Computed values

Calculations on Tb2NiIr (P21/m) with r2SCAN yield a bulk modulus B_0 of 96 GPa.